Task: estimate the HSE06 result for RbLu(SeO₃)₂ [P6₃mc].
Answer: theoretical minimum direct band gap 6.35 eV and theoretical band gap including spin-orbit coupling 6.19 eV

Task: estimate the r2SCAN result for Pt(PO4)(OH) [P-1].
Answer: theoretical minimum direct band gap 1.98 eV and theoretical band gap including spin-orbit coupling 1.98 eV

Q: What does HSE06 give for Li₃CoGa₃O₈ [R3̄m]?
A: The theoretical minimum direct band gap is 3.24 eV.

Task: estimate the HSE06 result for Rb2KErCl6 [P21/c] (remark: 4f levels left out).
Answer: theoretical minimum direct band gap 6.98 eV